Simulation summary

Formula; Symmetry; Functional; Remark; Enthalpy of mixing ΔH_mix from the I41md end members In₂S₃ and Al₂S₃ [meV/atom]
AlIn₃S₆; No. 8; WC; doubtful: it includes the strain energy of another functional's geometry; -2.667